DFT results

According to r²SCAN with semicore states, a Zn atom (bonded to 4 O at 1.96 to 2.01 Å) in amorphous In-Zn oxide (In:Zn = 1:5) (defect-free, quenched sample 2) (remark: such values missed their lab check; a learned potential made the glass; the sign means little, as η is near 1) has a quadrupole coupling C_Q of ⁶⁷Zn of -15.5 MHz.
According to HSE06 on r²SCAN geometries, a Zn atom (bonded to 4 O; 2.93 Å from the defect) at interstitial H (charge -1; as H on metal; nearest metals Zn at 1.7 Å, In at 1.8 Å, Zn at 2.9 Å, Ga at 3.2 Å and In at 3.4 Å) in a-InGaZnO$_{4}$ obtained at a quenching rate of 270 K ps⁻¹ (remark: such values missed their lab check; a learned potential made the glass; usually not the lowest form at this charge; includes a lasting rearrangement of the glass) has a quadrupole coupling C_Q of ⁶⁷Zn of 13.6 MHz.
According to r2SCAN, a Zn atom (bonded to 4 O; 3.65 Å from the defect) at interstitial H (charge -1; as H on metal; nearest metals In at 1.8 Å, In at 2.0 Å, Zn at 3.0 Å, Zn at 3.0 Å and Zn at 3.2 Å) in amorphous In-Ga-Zn oxide (In:Ga:Zn = 1:1:4) (remark: such values missed their lab check; a learned potential made the glass; usually not the lowest form at this charge; includes a lasting rearrangement of the glass) has a quadrupole coupling C_Q of ⁶⁷Zn of -23.6 MHz and a field-gradient asymmetry η of 0.85.
At the LAK on r²SCAN geometries level, a Zn atom (bonded to 4 O; 3.69 Å from the defect) at an O vacancy (charge 0; the missing O was bonded to 2 In and 1 Zn; nearest metals In at 1.7 Å, Zn at 1.7 Å, In at 1.8 Å, Zn at 3.4 Å and Zn at 3.5 Å) in amorphous In-Zn-O with In:Zn = 1:1 (remark: such values missed their lab check; a learned potential made the glass) shows a quadrupole coupling C_Q of ⁶⁷Zn of -20.4 MHz.
At the r²SCAN with semicore states level, a Zn atom (bonded to 4 O at 1.89 to 2.01 Å) in amorphous In-Ga-Zn oxide (In:Ga:Zn = 1:2:1) (defect-free, quenched sample 2) (remark: such values missed their lab check; a learned potential made the glass) shows a quadrupole coupling C_Q of ⁶⁷Zn of 29.4 MHz.
According to HSE06 on r²SCAN geometries, a Zn atom (bonded to 4 O; to 5 O without the defect; 3.18 Å from the defect) at an O vacancy holding two H (charge +2; as one H on metal and a hydroxyl; the missing O was bonded to 2 In and 1 Zn; nearest metals In at 1.9 Å, Zn at 2.3 Å, In at 2.6 Å, Ga at 2.9 Å and Ga at 3.3 Å) in amorphous In-Ga-Zn-O (In:Ga:Zn = 3:2:1) (remark: such values missed their lab check; a learned potential made the glass) has a quadrupole coupling C_Q of ⁶⁷Zn of 12.4 MHz.
According to HSE06 on r²SCAN geometries, a Zn atom (bonded to 5 O; 3.86 Å from the defect) at interstitial H (charge +1; as a hydroxyl; nearest metals Zn at 2.3 Å, Zn at 2.5 Å, Zn at 2.5 Å, In at 2.6 Å and In at 2.7 Å) in amorphous In-Ga-Zn-O (In:Ga:Zn = 3:1:2) (remark: such values missed their lab check; a learned potential made the glass) has a quadrupole coupling C_Q of ⁶⁷Zn of -29.2 MHz.
According to LAK on r²SCAN geometries, a Zn atom (bonded to 4 O at 1.95 to 2.17 Å) in amorphous In-Ga-Zn-O (In:Ga:Zn = 1:1:2) (defect-free, melt-quenched sample 6) (remark: such values missed their lab check; a learned potential made the glass) has a quadrupole coupling C_Q of ⁶⁷Zn of 31.0 MHz.